DFT results

At the DFT-PBEsol level, monoclinic RuReO$_{4}$ [P2/c] shows a magnetic moment of 0.00 μB/atom. According to r2SCAN+U, rhombohedral KNi$_{4}$F$_{12}$ [R3] has a magnetic moment of 0.29 μB/atom. According to r2SCAN+rVV10, Cu2CoS2 [I-4m2] has a magnetic moment of 0.00 μB/atom. According to DFT (r2SCAN), orthorhombic Tl$_{2}$Cu$_{6}$Zn$_{2}$Te$_{9}$ [Immm] has a magnetic moment of 0.00 μB/atom. According to r2SCAN+U, monoclinic NaNi$_{2}$O$_{4}$ [P2$_{1}$/m] (remark: the magnetic order is undecided) has a magnetic moment of 0.14 μB/atom. According to DFT (r2SCAN), cubic Nb$_{6}$IrAs [Pm-3] has a magnetic moment of 0.00 μB/atom. At the DFT-PBE level, rhombohedral BeBON [R3m] shows a magnetic moment of 0.00 μB/atom. According to DFT (r2SCAN), tetragonal CaCoOsSi$_{2}$ [I-4m2] has a magnetic moment of 0.00 μB/atom. According to DFT (r2SCAN), hexagonal Ba$_{2}$Rh$_{9}$In$_{7}$ [P6/mmm] has a magnetic moment of 0.00 μB/atom. At the DFT-PBE level, tetragonal LaPt$_{5}$As [P4/mmm] shows a magnetic moment of 0.00 μB/atom. At the r2SCAN+U level, rhombohedral Ga$_{3}$MoO$_{6}$ [R-3] shows a magnetic moment of 0.00 μB/atom. At the r2SCAN+rVV10 level, orthorhombic Na$_{5}$CrBr$_{8}$ [Cmmm] (remark: the magnetic order is undecided) shows a magnetic moment of 0.21 μB/atom.